DFT results

Within r²SCAN+rVV10, dicarbonyl(cyclopentadienyl)(ethyl)ruthenium adsorbed on a full inhibitor layer of bis(dimethylamino)dimethylsilane (bound by SiMe2(NMe2)2 + H* → SiC4H12N* + C2H7N; 2.1 per nm²) on a-SiO₂ slab with 4.1 surface OH per nm² (cell footprint 1.45 nm²) (remark: one patch of a glass that a learned potential made; the slab has a lower form) is found to have a shortest H–O distance between the molecule and the surface (H in the molecule, O in the surface) of 2.47 Å, a z(Ru, precursor) − z(top heavy atom, undisturbed layer) of 1.4 Å and a q_Bader of the adsorbed molecule of -0.01 e.